Pt(111)-(2×2) with 0.25 ML of O in fcc sites, surface Pt atom (bonded to 9 Pt, and to Ru of the adsorbate; 0.8 Å below the adsorbate-free surface's top heavy atom) beside the adsorbed product of the step RuCp2 → C10H9Ru* + H* (RuCp2 dissociates at a C-H bond of a ring), adsorbed at a surface density of 0.94 × 10¹⁴ per cm² / RPBE ΔSCF on r2SCAN+rVV10 geometries (remark: its lab check passed, but had no case like this; the program warned about the relaxation's electronic state; the product may have lower forms) / binding energy of the Pt 4f7/2 photoemission line (zero at the Fermi level, calibrated using one measured line) 70.81 eV / EB(Pt 4f7/2) − EB(substrate Pt 4f7/2) -0.25 eV